| Formula | Space group | System | Theory | Remark | Result |
|---|---|---|---|---|---|
| C4H6N2O4 | P-1 | at 1 GPa | DFT (LDA) | doubtful | electron effective mass 5.37 mₑ |
| monoclinic Se1 Sn1 Te1 Zn1 | No. 11 | - | rev-vdW-DF2 | - | average distance from the Zn site to its 3 nearest neighbors 2.541 Å |
| orthorhombic Al4 In1 P4 Sb1 | No. 44 | on the lattice of InAl4P4As | SOGGA11 | - | theoretical band-gap energy 0.00 eV |
| HfMnCoPt | Pmmm | +0.5% biaxial strain in the (001) plane | MACE-MPA-0 (machine-learned potential) | - | cell volume per atom 14.8 Å³/atom |